Relaxed structures from a DFT study of Ag on Al's site in GaAl3P4 (P-43m)

They can include metastable forms and reference structures, such as a clean host or a free molecule. Learned potentials proposed many of the starting structures, and made any amorphous part.

A periodic cell (AgAl17Ga6P24, charge +2, net moment 2 μB), relaxed in DD-RSH-CAM:
48
Lattice="-5.4726 -5.4726 5.4726 -5.4726 5.4726 5.4726 -5.4726 0 -10.9453" pbc="T T T"
P -6.846 -1.371 -9.567
P -6.931 1.295 -6.708
Al -8.168 -2.687 -5.513
Ga -5.41 -0.02 -5.439
Al -8.247 2.778 -5.428
P -9.446 -4.155 -4.171
P -6.829 -1.382 -4.102
P -9.593 1.371 -4.095
P -4.091 1.366 -4.073
Ag -10.975 -2.745 -2.757
Al -8.185 0.014 -2.798
Al -2.726 -0.018 -2.727
Al -10.945 2.749 -2.737
Al -5.47 2.722 -2.724
P -4.095 -1.381 -1.376
P -12.315 1.377 -1.388
P -6.857 1.355 -1.37
P -9.57 4.091 -1.37
P -9.486 -1.322 -1.29
Al -8.174 -2.807 0.033
Ga -11.007 0.004 0.009
Ga -5.47 -0.012 -0.011
Ga -0.05 0.003 -0.006
Al -8.208 2.727 -0.007
P -12.321 -1.375 1.392
P -6.851 -1.361 1.366
P -9.565 1.358 1.363
P -4.114 1.372 1.369
P -6.852 4.091 1.368
Al -5.479 -2.74 2.726
Al -8.215 -0.013 2.735
Al -2.747 0 2.701
Al -10.933 2.725 2.745
Al -5.487 2.74 2.727
Al -13.653 -0.015 2.795
P -6.846 -4.092 4.095
P -9.585 -1.367 4.094
P -4.112 -1.368 4.092
P -12.29 1.364 4.108
P -6.864 1.382 4.083
P -4.105 4.103 4.101
Al -8.242 -2.77 5.444
Ga -5.45 0.037 5.431
Ga -10.94 -0.016 5.487
Al -8.211 2.737 5.474
P -6.946 -1.259 6.744
P -9.582 1.385 6.837
Al -8.251 0.04 8.234

A periodic cell (AgAl17Ga6P24, charge +1, net moment 3 μB), relaxed in DD-RSH-CAM:
48
Lattice="-5.4726 -5.4726 5.4726 -5.4726 5.4726 5.4726 -5.4726 0 -10.9453" pbc="T T T"
P -6.928 1.281 -6.757
Al -8.194 -2.706 -5.494
Ga -5.433 -0.023 -5.448
Al -8.228 2.764 -5.449
P -9.501 -4.183 -4.181
P -6.847 -1.378 -4.092
P -9.577 1.375 -4.096
Al -8.184 0.029 -2.76
Ag -10.951 -2.737 -2.731
Al -5.469 -2.736 -2.724
Al -2.736 -0.012 -2.738
Al -10.948 2.738 -2.736
Al -5.468 2.733 -2.734
P -4.097 -1.376 -1.369
P -12.318 1.378 -1.373
P -6.84 1.38 -1.367
P -9.573 4.086 -1.369
P -9.495 -1.292 -1.29
Al -8.185 -2.765 0.024
Ga -10.97 0.027 0.024
Ga -5.476 -0.009 -0.009
Al -8.209 2.731 0.004
P -9.568 -4.102 1.384
P -12.313 -1.37 1.379
P -6.843 -1.366 1.377
P -9.569 1.378 1.386
P -4.113 1.37 1.367
P -6.848 4.096 1.368
Al -5.481 -2.741 2.731
Al -8.21 -0.005 2.736
Al -2.755 -0.017 2.699
Al -5.479 2.738 2.725
Al -13.668 -0.016 2.773
P -6.852 -4.101 4.09
P -9.578 -1.367 4.094
P -4.11 -1.373 4.094
P -12.308 1.37 4.105
P -6.851 1.377 4.088
P -4.1 4.095 4.094
Al -8.234 -2.764 5.449
Ga -5.447 0.027 5.446
Ga -5.514 5.451 5.448
Ga -10.945 -0.008 5.478
Al -8.21 2.73 5.468
P -6.925 -1.29 6.761
P -9.58 1.38 6.838
P -6.849 4.088 6.842
Al -8.235 0.03 8.232

A periodic cell (AgAl17Ga6P24, net moment 2 μB), relaxed in DD-RSH-CAM:
48
Lattice="-5.4726 -5.4726 5.4726 -5.4726 5.4726 5.4726 -5.4726 0 -10.9453" pbc="T T T"
P -6.85 -1.352 -9.562
P -6.98 1.352 -6.777
Al -8.159 -2.736 -5.505
Ga -10.943 -0.021 -5.452
Ga -5.477 0.026 -5.499
Ga -10.939 -5.444 -5.447
Al -8.261 2.743 -5.44
P -9.44 -4.122 -4.164
P -6.824 -1.372 -4.112
P -9.601 1.368 -4.078
Al -8.173 0.022 -2.768
Ag -10.948 -2.803 -2.742
Al -2.735 -0.011 -2.735
Al -10.946 2.752 -2.737
P -4.101 -1.377 -1.369
P -12.292 1.368 -1.398
P -6.836 1.389 -1.381
P -9.569 4.119 -1.384
P -9.471 -1.325 -1.341
Al -8.18 -2.763 0.006
Ga -10.951 -0.018 -0.02
Ga -5.484 -0.003 -0.006
Al -8.216 2.744 -0.012
P -9.56 -4.112 1.365
P -12.302 -1.393 1.363
P -6.849 -1.37 1.379
P -9.57 1.367 1.361
P -4.124 1.362 1.375
P -6.845 4.095 1.368
Al -10.927 -2.744 2.72
Al -13.647 -0.008 2.722
Al -8.211 0.004 2.737
Al -2.772 -0.007 2.748
Al -10.938 2.734 2.731
Al -5.484 2.732 2.742
Al -5.495 -2.74 2.752
P -6.858 -4.107 4.111
P -9.575 -1.373 4.093
P -4.117 -1.392 4.113
P -12.298 1.362 4.096
P -6.851 1.366 4.114
P -4.126 4.101 4.11
Al -8.24 -2.759 5.469
Ga -10.937 -0.002 5.477
Al -8.205 2.745 5.486
P -6.954 -1.323 6.82
P -9.589 1.393 6.854
Al -8.251 0.026 8.237

A periodic cell (AgAl17Ga6P24, charge -2), relaxed in DD-RSH-CAM:
48
Lattice="-5.4726 -5.4726 5.4726 -5.4726 5.4726 5.4726 -5.4726 0 -10.9453" pbc="T T T"
P -6.842 -1.361 -9.573
Al -8.213 -0.017 -8.157
P -9.589 -1.402 -6.82
P -6.903 1.301 -6.789
Al -8.21 -2.791 -5.461
Ga -5.538 -0.023 -5.464
Al -8.21 2.682 -5.483
P -9.519 -4.17 -4.154
P -6.868 -1.405 -4.056
P -9.59 1.367 -4.084
P -4.096 1.35 -4.119
Ag -10.95 -2.742 -2.737
Al -5.495 -2.736 -2.697
Al -8.22 0.005 -2.694
Al -2.738 0.005 -2.736
Al -10.946 2.733 -2.736
P -6.877 -4.108 -1.361
P -4.103 -1.364 -1.357
P -12.302 1.367 -1.389
P -6.819 1.405 -1.378
P -9.578 4.111 -1.371
P -9.516 -1.312 -1.311
Al -8.221 -2.691 0.005
Ga -16.354 -0.022 -0.01
Ga -10.911 0.001 -0.004
Ga -5.477 0.015 0.013
Al -8.22 2.742 -0.009
P -12.304 -1.4 1.347
P -6.835 -1.368 1.404
P -9.584 1.411 1.404
P -4.071 1.366 1.362
P -6.846 4.109 1.357
Al -10.93 -2.736 2.7
Al -13.681 -0.017 2.684
Al -8.21 0.025 2.737
Al -5.455 2.737 2.697
Al -5.492 -2.736 2.773
P -6.853 -4.123 4.119
P -9.587 -1.367 4.07
P -6.838 1.414 4.07
P -4.08 4.067 4.056
Al -8.199 -2.69 5.467
Ga -10.945 0.015 5.46
Ga -5.508 0.002 5.473
Al -8.202 2.743 5.484
P -6.903 -1.309 6.781
P -9.602 1.404 6.852
Al -8.2 0.004 8.166

A periodic cell (AgAl17Ga6P24, charge -1, net moment 1 μB), relaxed in DD-RSH-CAM:
48
Lattice="-5.4726 -5.4726 5.4726 -5.4726 5.4726 5.4726 -5.4726 0 -10.9453" pbc="T T T"
P -6.839 -1.343 -9.561
Al -8.207 0.032 -8.183
P -9.56 -1.374 -6.837
P -6.933 1.369 -6.745
Ga -10.919 -5.447 -5.47
Al -8.158 -2.755 -5.513
Ga -5.504 0.018 -5.466
Al -8.265 2.718 -5.431
P -9.479 -4.1 -4.183
P -6.843 -1.388 -4.088
P -9.611 1.339 -4.067
P -4.096 1.361 -4.088
Al -5.494 2.732 -2.761
Ag -10.953 -2.741 -2.738
Al -5.476 -2.737 -2.721
Al -8.22 -0.03 -2.715
Al -2.736 -0.008 -2.732
Al -10.948 2.74 -2.735
P -6.845 -4.099 -1.357
P -4.101 -1.374 -1.359
P -12.288 1.34 -1.407
P -6.853 1.378 -1.376
P -9.585 4.126 -1.377
P -9.486 -1.381 -1.278
Ga -10.931 -0.034 -0.006
Ga -5.481 0.004 0.006
Al -8.227 2.747 -0.014
Al -8.172 -2.735 0.054
P -12.338 -1.377 1.371
P -6.82 -1.366 1.415
P -9.581 1.383 1.376
P -4.104 1.377 1.362
P -6.849 4.099 1.361
Al -13.686 0.027 2.72
Al -8.214 0.015 2.738
Al -5.472 2.742 2.725
Al -5.46 -2.736 2.764
P -6.853 -4.105 4.098
P -9.609 -1.369 4.059
P -6.847 1.392 4.092
P -4.106 4.092 4.094
Al -8.249 -2.723 5.427
Ga -10.939 0.005 5.471
Ga -5.504 -0.027 5.474
Al -8.197 2.75 5.49
P -6.935 -1.37 6.753
P -9.575 1.385 6.853
Al -8.205 -0.026 8.179

A periodic cell (AgAl17Ga6P24, charge +4), relaxed in DD-RSH-CAM with forces of up to 0.16 eV/Å left:
48
Lattice="-5.4726 -5.4726 5.4726 -5.4726 5.4726 5.4726 -5.4726 0 -10.9453" pbc="T T T"
P -7.09 1.357 -6.806
Al -8.114 -2.508 -5.559
Ga -5.374 0.15 -5.613
Al -8.369 2.757 -5.42
P -6.664 -1.244 -4.215
P -9.686 1.337 -4.083
P -8.894 -3.458 -3.489
Al -8.088 0.113 -2.935
Al -2.772 -0.006 -2.78
Ag -11.151 -2.695 -2.691
Al -5.477 2.729 -2.731
Al -10.956 2.754 -2.716
P -8.876 -1.983 -2.009
P -4.077 -1.348 -1.365
P -12.372 1.399 -1.372
P -6.876 1.365 -1.404
P -9.575 4.113 -1.397
Ga -5.518 -0.031 -0.046
Al -8.195 2.759 -0.035
Al -8.034 -2.91 0.077
Ga -11.233 0.297 0.303
P -9.578 -4.055 1.351
P -12.369 -1.405 1.37
P -6.869 -1.365 1.352
P -4.22 1.344 1.356
P -9.499 1.364 1.359
P -6.865 4.084 1.382
P -1.466 -1.403 1.456
Al -5.518 -2.738 2.721
Al -2.897 -0.004 2.698
Al -5.557 2.683 2.742
Al -10.847 2.782 2.713
Al -8.223 -0.057 2.76
Al -13.541 -0.063 2.912
P -6.91 -4.063 4.08
P -9.575 -1.423 4.091
P -4.201 -1.359 4.128
P -12.084 1.318 4.137
P -6.92 1.339 4.138
P -4.183 4.089 4.122
Ga -5.872 5.188 5.225
Al -8.332 -2.827 5.472
Ga -10.856 -0.09 5.541
Ga -5.566 -0.044 5.519
Al -8.274 2.704 5.493
P -7.107 -1.352 6.843
P -9.607 1.378 6.893
Al -8.335 0.038 8.288

A periodic cell (AgAl17Ga6P24, charge +3, net moment 1 μB), relaxed in DD-RSH-CAM with forces of up to 0.10 eV/Å left:
48
Lattice="-5.4726 -5.4726 5.4726 -5.4726 5.4726 5.4726 -5.4726 0 -10.9453" pbc="T T T"
P -6.98 1.346 -6.74
Al -8.145 -2.675 -5.541
Ga -10.898 -0.005 -5.482
Ga -5.393 0.017 -5.475
Al -8.271 2.801 -5.405
P -9.447 -4.121 -4.196
P -6.821 -1.358 -4.13
P -9.594 1.367 -4.083
Al -8.166 0.019 -2.8
Ag -10.948 -2.772 -2.734
Al -13.728 0.025 -2.678
Al -2.735 -0.023 -2.738
Al -5.469 2.717 -2.719
Al -10.947 2.756 -2.737
P -4.092 -1.385 -1.379
P -12.298 1.37 -1.39
P -6.859 1.365 -1.366
P -9.568 4.102 -1.382
P -9.473 -1.319 -1.298
Al -8.157 -2.814 0.029
Ga -10.992 0 0.01
Ga -5.477 -0.024 -0.023
Ga -0.079 0.015 -0.004
Al -8.21 2.735 -0.006
P -9.562 -4.093 1.394
P -12.312 -1.365 1.399
P -6.845 -1.359 1.363
P -1.38 -1.367 1.381
P -9.553 1.357 1.364
P -4.152 1.369 1.371
P -6.849 4.085 1.38
Al -5.48 -2.751 2.716
Al -8.211 -0.021 2.737
Al -2.767 0.005 2.676
Al -10.926 2.736 2.723
Al -13.651 0.001 2.794
Al -5.496 2.733 2.752
P -6.856 -4.089 4.081
P -9.579 -1.363 4.106
P -4.107 -1.367 4.08
P -12.272 1.371 4.1
P -6.866 1.351 4.116
P -4.127 4.115 4.128
Al -8.264 -2.812 5.442
Ga -10.944 -0.022 5.491
Al -8.21 2.734 5.481
P -6.956 -1.32 6.778
P -9.568 1.37 6.836

A periodic cell (AgAl17Ga6P24), relaxed in DD-RSH-CAM:
48
Lattice="-5.4726 -5.4726 5.4726 -5.4726 5.4726 5.4726 -5.4726 0 -10.9453" pbc="T T T"
P -6.838 -1.328 -9.561
Al -8.2 0.067 -8.208
P -9.536 -1.357 -6.855
P -6.971 1.447 -6.718
Al -8.098 -2.716 -5.562
Ga -10.941 -5.414 -5.465
Ga -5.478 0.056 -5.483
Al -8.32 2.763 -5.383
P -9.447 -4.027 -4.225
P -6.816 -1.367 -4.108
P -9.626 1.318 -4.051
P -4.101 1.368 -4.078
Al -5.513 2.73 -2.756
Ag -10.947 -2.771 -2.737
Al -8.225 -0.06 -2.728
Al -2.737 -0.016 -2.737
Al -10.948 2.755 -2.737
P -6.825 -4.092 -1.357
P -4.092 -1.377 -1.356
P -12.267 1.317 -1.424
P -6.874 1.358 -1.388
P -9.582 4.142 -1.386
P -9.471 -1.449 -1.261
Ga -10.931 -0.06 -0.009
Ga -5.488 0 -0.005
Al -8.227 2.745 -0.022
Al -8.132 -2.764 0.09
P -12.356 -1.354 1.385
P -6.803 -1.365 1.42
P -9.574 1.365 1.359
P -4.122 1.378 1.358
P -6.854 4.093 1.359
Al -8.211 0.005 2.736
Al -13.69 0.068 2.736
Al -10.928 2.736 2.741
Al -5.491 2.734 2.734
Al -5.438 -2.741 2.757
P -6.85 -4.103 4.081
P -9.62 -1.365 4.054
P -6.847 1.363 4.114
P -4.133 4.106 4.107
Al -8.289 -2.762 5.385
Ga -5.488 -0.061 5.48
Ga -10.935 0 5.478
Al -8.194 2.744 5.495
P -6.953 -1.446 6.735
P -9.55 1.361 6.861
Al -8.199 -0.057 8.195

A periodic cell (AgAl17Ga6P24), relaxed in DD-RSH-CAM:
48
Lattice="-5.4726 -5.4726 5.4726 -5.4726 5.4726 5.4726 -5.4726 0 -10.9453" pbc="T T T"
P -6.844 -1.346 -9.559
P -9.569 -1.391 -6.842
P -6.976 1.362 -6.783
Ga -10.944 -5.433 -5.454
Al -8.149 -2.733 -5.506
Ga -10.943 -0.033 -5.46
Ga -5.476 0.037 -5.493
Al -8.271 2.741 -5.44
P -9.446 -4.109 -4.158
P -6.816 -1.373 -4.11
P -9.602 1.356 -4.075
Al -8.181 0.002 -2.76
Ag -10.948 -2.773 -2.736
Al -2.738 -0.008 -2.736
Al -10.947 2.748 -2.736
Al -5.477 2.729 -2.749
P -4.091 -1.381 -1.367
P -12.292 1.357 -1.399
P -6.848 1.38 -1.38
P -9.575 4.125 -1.387
P -9.456 -1.345 -1.32
Al -8.168 -2.755 0.033
Ga -10.95 -0.032 -0.015
Ga -5.484 -0.007 -0.008
Al -8.222 2.744 -0.017
P -9.566 -4.103 1.374
P -12.324 -1.391 1.37
P -6.835 -1.37 1.393
P -9.572 1.367 1.362
P -4.123 1.371 1.361
P -6.856 4.094 1.368
Al -5.473 -2.741 2.748
Al -13.65 0.008 2.739
Al -8.211 0.005 2.737
Al -2.77 0.008 2.733
Al -10.934 2.732 2.739
Al -5.488 2.732 2.735
P -6.856 -4.101 4.099
P -9.587 -1.372 4.079
P -12.297 1.37 4.112
P -6.849 1.366 4.112
P -4.133 4.101 4.109
Al -8.252 -2.752 5.442
Ga -10.935 -0.007 5.478
Al -8.198 2.744 5.491
P -6.964 -1.344 6.795
P -9.575 1.382 6.854
Al -8.24 0.004 8.229
